First-principles data

Within HSE06, Ag3Pt (Pm-3m) (+1% uniaxial strain along [111]) is found to have a lowest ω_opt(Γ) (< 0 if imaginary) of 108.7 cm-1.
ZrTe2Cl2 (C2/m) was studied in LDA (remark: doubtful: it includes the strain energy of another functional's geometry), where its E_form equals -1.3 eV/atom.